Compound, Space group, Case, Method, Remark, Result
amorphous SiO₂ capped with amorphous Al₂O₃, -, Al atom (bonded to 1 H at 1.69 Å and 4 O at 1.82 to 1.92 Å; bonded to the added H; 0.3 Å into the amorphous Al2O3 from the interface) at an O vacancy with added 2 H (charge +2; 1.8 Å into the amorphous Al2O3 from the interface) in a stack, HSE06 ΔSCF, atoms' shifts narrowly missed their lab check; one small model of the interface; includes a wider rearrangement of the stack; the frozen core made Al's shifts 12% off in test molecules, Al 2p XPS peak shift toward higher binding energy from the average position inside the amorphous Al₂O₃ before the defect is introduced 1.65 eV
cubic TiSrO₃, "Pm3̄m, cubic", Ir(Ti), DFT (r2SCAN), the spin is unsure, "m_loc(Ir), q = +2, PAW-sphere projection 1.50 μ_B; m_loc(Ir), q = +1, PAW-sphere projection 1.10 μ_B; m_loc(Ir), q = 0, PAW-sphere projection 0.61 μ_B"
polar orthorhombic HfO₂, "Pca2₁, orthorhombic", "Si(Hf)–Oᵢ center, charge +1, spin 1/2, about C1 symmetry, nucleus: Si with 6 O at 1.72 to 1.89 Å, part of the defect, 1.81 Å from the atom with the most spin", DD-PBE0 on HSE06 geometries, the electron may be partly the host's own, local spin population from Voronoi analysis -0.005 electrons
gas-phase abstraction Sc(Me-amd)Cp2 + OH → Sc(CH3NC(CH3)NCH2)Cp2 + H2O, -, "Me-amd: N,N'-dimethylacetamidinate", PBE0-D3(BJ)//ωB97X-D3(BJ), the same calculation in ωB97M-V missed its lab check on transition metals' reaction enthalpies, heat of reaction ΔH at 298 K -137.4 kJ mol⁻¹
NbSi2, P6222, "free-standing 1.01 nm diameter [0001] nanowire, 36 atoms per repeat, as Nb12Si24", DFT (r2SCAN), "partly reconstructed from the ideal cut; magnetic here, unlike the bulk, perhaps spuriously; functionals differ widely on its moments; its moments gain little, and may vanish with more k-points", largest local magnetic moment on any atom 0.25 μ_B; lowest signed atom-resolved magnetic moment (positive along the largest moment) -0.01 μ_B; Σμ_i over all atoms in the 36-atom cell 1.07 μ_B
ZrCl₄ adsorbed on chlorinated α-Al₂O₃(0001) bearing 5.1 terminal Cl and 5.1 bridging OH per nm², -, "undissociated, 0.73 molecules/nm²", rev-vdW-DF2//r²SCAN+rVV10, not checked against measurements, adsorbate binding energy Eb (more negative = stronger binding) -0.27 eV
Ag diffusion in bulk bcc Mo, -, -, DFT (r2SCAN), this method missed its lab check, excess energy of Ag on a substitutional site over the most favorable Ag configuration there 0.00 eV; relative stability of the Ag_Mo–V_Mo pair (energy above the most stable Ag state there) 2.56 eV
"PH₂* → PH* + H* step on the (001) face of Al/Cu-terminated η2-CuAl, indexed with b < c < a", -, -, rev-vdW-DF2, this method missed its lab check, activation energy (Ea) relative to the adsorbed reactant state 0.93 eV
Si(110):H (1 H per top Si), -, "etch step (*Si)SiCl3 → *SiCl + SiCl2(g) (SiCl2 leaving; once the site has reacted with 2 HCl), lateral cell size: 1.25 nm²", r²SCAN+rVV10, this method missed its lab check on barriers; a higher saddle may lie on the way; a lower path may exist; may include the relief of strain in an etched pit; other bonds change too, "backward activation energy Ea,b (adsorbed products as reference) 1.58 eV"
BAs, "F4̄3m, cubic", "decohesion between adjacent (110) planes, boron and arsenic in the top layer of each fracture surface, split between planes spaced 1.69 Å apart", PBEsol on rescaled r²SCAN geometries, not checked against measurements, "Griffith work of fracture after relaxation in a 1×1 in-plane cell (both fracture surfaces together) 3.37 J/m2; rigid decohesion energy (sum over both surfaces, no relaxation) 5.00 J/m2; maximum traction under rigid separation (estimated at the r2SCAN peak-traction opening) 36.5 GPa"
α-cristobalite SiO2(101) with 4.9 single silanols per nm², -, "reaction La-O-H* + ZrCl4 → La-O-ZrCl3* + HCl (next cycle's ligand exchange; following O-H* + LaCp3 → O-La(C5H5)2* + CpH and then O-La(C5H5)2* + H2O → O-La(C5H5)(OH)* + CpH and then O-La(C5H5)(OH)* + H2O → O-La(OH)2* + CpH; the grafted La is bonded to two O and two OH of the surface), 1.63 nm² cell", RPBE//r²SCAN+rVV10, not checked against measurements; the starting surface has a lower form, "adsorption energy prior to reaction (negative values indicate binding) -1.07 eV; net energy change from isolated reactants to isolated products -0.43 eV; overall reaction energy at the most favourable site found (isolated reactants → isolated products) -0.13 eV; reaction energy ΔEr before product desorption, referenced to the separated reactants -0.23 eV; E_des of the gas-phase product -0.20 eV"
the reaction SiH3N(CH3)2* → SiH2N(CH3)2* + H* on Si-terminated Mo3Si(110) precovered with 16.3 O per nm², -, 1.35 nm² cell, optB88-vdW//rev-vdW-DF2, "the same calculation in rev-vdW-DF2 missed its lab check on clean surfaces' barriers; the surface itself rearranges; counts from the reactant's rearranged layer; the top may be too high, as its layer is in a higher form than the reactant's; the search may have missed a lower arrangement of the layer; may include a further rebuilding of the surface; it binds differently on the clean surface", "ΔEa,app (covered − clean), with gas-phase reference states 0.68 eV"
TaN, P-6m2, "free-standing 0.72 nm thick (0001) film, 5 atomic layers, both faces Ta-terminated, with 6.7 F atoms/nm² adsorbed in an ordered layer on the top face, 300 K, current along [11-20], by projection on atomic spheres", DFT (r2SCAN), "magnetic here, unlike the bulk, perhaps spuriously; functionals differ widely on its moments; not relaxed again in its lowest spin state; another spin state competes", fraction of the ballistic conductance carried by the adsorbed F atoms 0.8 %; proportion of the total ballistic conductance G_bal in atomic plane 1 from the top (a plane of tantalum) 19.0 %; proportion of the total ballistic conductance G_bal in atomic plane 2 from the top (a plane of nitrogen) 1.1 %; proportion of the total ballistic conductance G_bal in atomic plane 3 from the top (a plane of tantalum) 6.9 %; proportion of the total ballistic conductance G_bal in atomic plane 4 from the top (a plane of nitrogen) 2.6 %; proportion of the total ballistic conductance G_bal in atomic plane 5 from the top (a plane of tantalum) 69.6 %
reaction Ru(PhEt)(chd)* → Ru(cyclo[C(CH2CH2)CHCHCHCHCH])(chd)* + H* on Ru(10-15) precovered with 1.2 PhEt per nm², -, "1.69 nm² cell, PhEt: ethylbenzene, chd: 1,3-cyclohexadiene", harmonic transition-state theory on RPBE//rev-vdW-DF2, "may be too fast, as any rise to the separated fragments isn't counted", "log10 of the reactive sticking probability at 300 °C, assuming no blocking by the layer -2.2"
"bare NiSi(010), in the setting Pnma, whose b is the shortest axis", -, "Cl atom (bonded to P, and to Ni of the surface; one of 2 alike) of intact adsorbed PCl3, coverage 0.89 per nm²", PBEsol ΔSCF on r²SCAN+rVV10 geometries, "its lab check passed, but had no case like this; the thin slab distorts; the surface is metastable, as it has a lower form; at best metastable, as a reacted form is lower", "EB(Cl 2p3/2) (EF = 0, calibrated to one experimental line) 198.44 eV"
hafnon (HfSiO₄), -, "P(Si)–Y(Hf) center, charge 0, atom: O with 1 P at 1.53 Å, 1 Hf at 2.21 Å and 1 Y at 2.43 Å, 1.5 Å from the defect", PBEsol ΔSCF on r²SCAN geometries, such values missed their lab check, O 1s core-level shift relative to the perfect crystal 0.86 eV
pristine Cu(111), -, "C atom (bonded to 3 H and O; C-O 1.40 Å) of intact adsorbed Al(OMe)3, surface coverage 1.14 nm⁻²", PBEsol ΔSCF on r²SCAN+rVV10 geometries, "its lab check passed, but had no case like this", "EB(C 1s) (EF = 0, calibrated to one experimental line) 285.63 eV"
ZrHfO₄, "Pc, monoclinic", "S(O), O site, 2 Hf + 1 Zr neighbours at a mean 2.11 Å, net moment 1 μB at charge +3 and 0 μB at charge +2, metastable form at charge +3", hybrid DFT (HSE06), one charge is never the lowest (negative U); such values missed their lab check, "relaxation energy in charge state +3, from the equilibrium geometry of charge state +2 0.88 eV; Huang–Rhys factor S for relaxation in charge state +3 from the geometry of charge state +2 26; effective mode energy in charge state +3, one-dimensional +3/+2 configuration coordinate 26 meV; relaxation energy in charge state +2, from the equilibrium geometry of charge state +3 1.31 eV; Huang–Rhys factor S for relaxation in charge state +2 from the geometry of charge state +3 39; effective mode energy in charge state +2, one-dimensional +3/+2 configuration coordinate 29 meV"
amorphous In-Ga-Zn-O (In:Ga:Zn = 2:1:2), -, "O atom (neighbours Ga at 1.88 Å (which has 4 O), In at 2.06 Å (5 O), In at 2.30 Å (6 O); 2.24 Å from the defect) at an O vacancy (charge +2; the missing O was bonded to 2 In and 1 Ga; nearest metals Ga at 2.0 Å, In at 2.2 Å, In at 2.5 Å, Ga at 3.3 Å and Zn at 3.6 Å)", r²SCAN with a full core hole, such values missed their lab check; a learned potential made the glass; includes a lasting rearrangement of the glass, E_onset(with defect) − E_onset(without defect) for the same atom's O K-edge absorption -0.55 eV; O K-edge XAS spectral centroid relative to that of the same atom in the absence of the defect 0.17 eV
4H-SiC, -, "N(C)–N(C) center, ground-state configuration in each charge state", DFT (r2SCAN), the pair may not be bound; not checked against measurements, "algebraically smallest eigenvalue of Pij, the elastic dipole tensor, in the +2 charge state with EF at the valence-band edge (positive if the crystal expands) -13.7 eV; middle eigenvalue of the elastic dipole tensor, charge state +2, EF at the valence band maximum (positive for lattice expansion) -4.1 eV; largest principal value of the elastic dipole tensor in charge state +2 with the Fermi level at the VBM (positive for lattice expansion) -3.4 eV"
amorphous In-Ga-Zn oxide (In:Ga:Zn = 1:4:1), -, "Ga atom (bonded to 4 O at 1.84 to 1.88 Å), defect-free, quenched sample 4", LAK on r²SCAN geometries, such values missed their lab check; a learned potential made the glass, ⁷¹Ga QCC (C_Q) -15.7 MHz
β-Si3N4(0001) with 6.0 OH and 6.0 NH per nm², -, "C atom (bonded to 2 H, C and Al; C-C 1.54 Å, C-Al 1.97 Å; one of 2 alike) of intact adsorbed AlEt3, coverage 0.67 per nm²", r²SCAN ΔSCF on r²SCAN+rVV10 geometries, "its lab check passed, but had no case like this; the surface is metastable, as it has a lower form", "C 1s core-level binding energy (CLBE, from the surface's pre-adsorption vacuum level, aligned to one measured peak) 288.18 eV"
"HfO₂:La (Pca2₁, 6.25% cation-site substitution, 1.56% of O sites vacant for charge balance)", -, "biaxially strained (0%) (001) film, single Hf₃₀La₂O₆₃ SQS, coherent polarization reversal, O-crossing path through Pbcm (cation planes traversed)", DFT-LDA, not checked against measurements, "ferroelectric switching energy barrier 152.9 meV per formula unit; ΔE between final and initial polarization states, E_final − E_initial, with dopants kept on their original sites 4.8 meV per formula unit; ferroelectric polarization Ps along c, half of the total reversal 2P_s 66.3 μC/cm2"
amorphous InGaZnO₄ surface carrying 6.9 × 10¹⁴ OH/cm², -, "band of the Al-Cl stretch of Cl bonded to Al (mixed with the Zn-O stretch of O bonded to Al and two Zn; one mode per cell) at the reacting site after the step O-H* + O-AlCl2* → (O)2AlCl* + HCl (earlier: AlCl3 monomer binds at O-H and loses Cl as HCl), slab model with a cell area of 1.2 nm²", r²SCAN+rVV10, "one small patch, and a learned potential made the glass; other bonds also changed, which the equation doesn't show; the product may have lower forms", ⟨d⟩ of the stretching bonds 2.157 Å; Cartesian interatomic force constant along the bond 9.9 eV/Å²